We ran rev-vdW-DF2//r2SCAN+rVV10 on the reaction AlHMe2 → AlC2H6* + H* (AlHMe2 = hydridodimethylaluminium) at a full inhibitor layer of (dimethylamino)trimethylsilane (bound by SiMe3(NMe2) + H* → SiC3H9* + C2H7N; 2.8 per nm²), less one molecule per cell, on a-SiO$_{2}$ (4.1 OH/nm²) (1.45 nm² cell) (remark: not checked against measurements; one patch of a glass that a learned potential made; the slab has a lower form) and found that its ΔE$_{TS}$ (vs. separated reactants) is -0.16 eV, its activation energy E$_{a}$ referenced to the adsorbed state is 0.67 eV, its increase in TS energy caused by the inhibitor, relative to the uninhibited surface, each at its best site is -0.12 eV and its E(adsorbed products) − E(separated reactants) is -1.25 eV.
When the reaction [C2H5S]* + MoCl5 → Cl* + [C2H5S]MoCl4* at a full inhibitor layer of diethyl disulfide (bound by Et2S2 → 2 C2H5S*; 2.8 per nm²), less one molecule per cell, on clean TiN(100) (1.78 nm² cell) is calculated with optB88-vdW//r2SCAN+rVV10 (remark: not checked against measurements; from a constrained structure, not a true saddle), the ΔE$_{TS}$ (vs. separated reactants) is -3.34 eV.
We ran r2SCAN+rVV10 on the reaction Hf(NMe2)4 → HfC8H24N4(H)* (in which the surface's O-H bond parts, with what it took from the surface in brackets; Hf(NMe2)4 = tetrakis(dimethylamido)hafnium) at a full inhibitor layer of (dimethylamino)dimethyl(3,3,3-trifluoropropyl)silane (bound by SiMe2(C2H4CF3)(NMe2) + H* → SiC5H10F3* + C2H7N; 1.7 per nm²) on a-HfO$_{2}$ (6.7 OH/nm²) (1.19 nm² cell) (remark: not checked against measurements; one patch of a glass that a learned potential made) and found that its ΔE$_{TS}$ (vs. separated reactants) is -0.19 eV and its activation energy E$_{a}$ referenced to the adsorbed state is 0.61 eV.
When the reaction NiCp2 → C10H9Ni* + H* (by C-H scission; NiCp2 = bis(cyclopentadienyl)nickel) at a full inhibitor layer of (dimethylamino)trimethylsilane (bound by SiMe3(NMe2) → SiC5H14N* + ½ H2; 1.9 per nm²) on bare Ru(0001) (1.57 nm² cell) is calculated with r2SCAN+rVV10 (remark: not checked against measurements; the inhibitors move aside, over an unknown barrier; the top may be a constrained point on the way into the layer), the ΔE$_{TS}$ (vs. separated reactants) is 0.20 eV and the increase in TS energy caused by the inhibitor, relative to the uninhibited surface, each at its best site is 3.94 eV.
We ran r2SCAN+rVV10 on the reaction [C4H11O3Si]H* + HfCp(NMe2)3 → [C4H11O3Si]Hf(C5H5)(NMe2)2* + HNMe2 (HfCp(NMe2)3 = (cyclopentadienyl)tris(dimethylamido)hafnium) at a full inhibitor layer of butyltrihydroxysilane (bound by Si(nBu)(OH)3 → SiC4H11O3* + ½ H2; 5.4 per nm²), less one molecule per cell, on Cu (111), bare (1.48 nm² cell) (remark: not checked against measurements; from a constrained structure, not a true saddle; the reference layer relaxed to a lower form) and found that its ΔE$_{TS}$ (vs. separated reactants) is 2.25 eV and its activation energy E$_{a}$ referenced to the adsorbed state is 2.83 eV.
We ran r2SCAN+rVV10 on the reaction Hf(NMe2)4 → C8H23HfN4* + H* (by C-H scission; Hf(NMe2)4 = tetrakis(dimethylamido)hafnium) at a full inhibitor layer of (dimethylamino)dimethyl(octyl)silane (bound by SiMe2(nOct)(NMe2) → SiC11H26N* + CH3*; 1.3 per nm²), less one molecule per cell, on W (110), bare (1.48 nm² cell) (remark: not checked against measurements) and found that its ΔE$_{TS}$ (vs. separated reactants) is -0.58 eV, its activation energy E$_{a}$ referenced to the adsorbed state is 0.56 eV, its increase in TS energy caused by the inhibitor, relative to the uninhibited surface, each at its best site is 3.03 eV and its E(adsorbed products) − E(separated reactants) is -3.11 eV.
When the reaction Ru(acac)2(CO)2 → C12H13O6Ru* + H* (by C-H scission; Ru(acac)2(CO)2 = bis(acetylacetonato)dicarbonylruthenium) on Mo (110), bare (1.54 nm² cell) is calculated with r2SCAN+rVV10 (remark: this method missed its lab check on barriers; a lower path may exist), the ΔE$_{TS}$ (vs. separated reactants) is -5.09 eV.
We ran ωB97M-V//r2SCAN+rVV10 on the reaction O-H* + ZnEt2 → O-ZnEt* + C2H6 (ZnEt2 = diethylzinc) at a full inhibitor layer of (dimethylamino)trimethylsilane (bound by SiMe3(NMe2) + H* → SiC3H9* + C2H7N; 2.7 per nm²) on a-Al$_{2}$O$_{3}$ (7.2 OH/nm²) (1.11 nm² cell) (remark: not checked against measurements; one patch of a glass that a learned potential made; the slab has a lower form) and found that its ΔE$_{TS}$ (vs. separated reactants) is 0.03 eV, its activation energy E$_{a}$ referenced to the adsorbed state is 0.84 eV, its increase in TS energy caused by the inhibitor, relative to the uninhibited surface, each at its best site is 0.59 eV, its E(adsorbed products) − E(separated reactants) is -1.75 eV and its ΔE, separated reactants → separated products is -1.38 eV.